Simulation summary

| Compound | Symmetry | Theory | Result | expt. |
|---|---|---|---|---|
| CdTe | No. 181 | r²SCAN+rVV10 | in-plane electron effective mass m*_ab 0.088 mₑ; effective mass of electrons along the crystallographic c axis 0.066 mₑ | CdTe (F-43m): electron mass = 0.11 m_e (298 K); CdTe (phase not stated): electron mass = 0.096 m_e (conduction band minimum at k=0) |
| KB3SeO7 | No. 14 | DFT-r2SCAN | m_e* at 3° from a 2.9 mₑ; electron effective mass at 3° from c* 38 mₑ | - |
| Ag2TiTe3 | No. 12 | r²SCAN+rVV10 | electron mass parallel to the b-axis 0.68 mₑ; electron effective mass along an axis tilted 14 degrees from [101] 1.5 mₑ; electron effective mass at 33° from the c axis 7.9 mₑ | - |
| LiBaLaS3 | Pnma | r²SCAN+rVV10 | electron mass parallel to the b-axis 0.59 mₑ; m_e*[100] 0.83 mₑ; effective mass of electrons along the crystallographic c axis 1.1 mₑ | - |
| BaPm2PtO5 | No. 127 | DFT-r2SCAN | in-plane electron effective mass m*_ab 0.70 mₑ; effective mass of electrons along the crystallographic c axis 0.97 mₑ | - |
| TlBiTe2 | R-3m | r²SCAN+rVV10 | in-plane electron effective mass m*_ab 0.13 mₑ; effective mass of electrons along the crystallographic c axis 0.26 mₑ | - |
| BaMgMnS3 | No. 63 | DFT-r2SCAN | m_e*[100] 0.48 mₑ; electron mass parallel to the b-axis 0.79 mₑ; effective mass of electrons along the crystallographic c axis 0.95 mₑ | - |
| ternary skutterudite Co2Ge3Te3 | - | DFT-r2SCAN | in-plane electron effective mass m*_ab 1.5 mₑ; effective mass of electrons along the crystallographic c axis 1.6 mₑ | - |
| Na3MnCr3S8 | No. 166 | DFT-r2SCAN | in-plane electron effective mass m*_ab 0.53 mₑ; effective mass of electrons along the crystallographic c axis 0.85 mₑ | - |
| Li3GdAs2 | P-3m1 | DFT-r2SCAN | in-plane electron effective mass m*_ab 0.30 mₑ; effective mass of electrons along the crystallographic c axis 0.76 mₑ | - |
| o-TbMnO3 | - | r²SCAN+U | electron mass parallel to the b-axis 0.66 mₑ; m_e*[100] 3.7 mₑ; effective mass of electrons along the crystallographic c axis 4.7 mₑ | - |
| InSbTe3 | No. 160 | r²SCAN+rVV10 | in-plane electron effective mass m*_ab 0.22 mₑ; effective mass of electrons along the crystallographic c axis 0.19 mₑ | - |
| C6H24Cl6N3Sb | No. 2 | r²SCAN+rVV10 | conduction-band effective mass along the [1−10] axis 3.5 mₑ | - |
| InF | No. 176 | r²SCAN+rVV10 | in-plane electron effective mass m*_ab 1.0 mₑ; effective mass of electrons along the crystallographic c axis 0.15 mₑ | - |
| Tl3La2NdTe6 | No. 12 | r²SCAN+rVV10 | m_e*[100] 0.51 mₑ; electron mass parallel to the b-axis 0.56 mₑ; electron effective mass perpendicular to the ab plane 2.1 mₑ | - |
| PrGaTeO6 | P-31c | DFT-r2SCAN | in-plane electron effective mass m*_ab 0.47 mₑ; effective mass of electrons along the crystallographic c axis 0.57 mₑ | - |